Within rSCAN, ordered NbSe₁.₅Te₀.₅ in P3m1 (remark: doubtful: it includes the strain energy of another functional's geometry) is found to have a formation energy of -0.84 eV atom⁻¹.